Simulation summary

r2SCAN+U run on MnFeF5 (space group Immm) finished: enthalpy of formation = -2.74 eV per atom
r2SCAN+rVV10 run on monoclinic NaAsSe2 (space group Pc, #7) finished: enthalpy of formation = -0.64 eV per atom
r²SCAN run on orthorhombic Mn2AlGe2 (space group Cmmm, #65) finished: enthalpy of formation = -0.14 eV per atom
r²SCAN run on orthorhombic Li2Mn2GeTe5 (space group Cmc21, #36) finished: enthalpy of formation = -0.58 eV per atom
r²SCAN run on monoclinic InWN3 (space group P21, #4) finished: enthalpy of formation = -0.15 eV per atom
r²SCAN run on Na3Os2Sb5 (space group P1) finished: enthalpy of formation = -0.10 eV per atom
r²SCAN run on orthorhombic ZnTaN2 (space group Pmma, #51), without spin polarization finished: enthalpy of formation = -0.68 eV per atom
r2SCAN+rVV10 run on orthorhombic Y3AlSb4 (space group Pmn21, #31) finished: enthalpy of formation = -1.09 eV per atom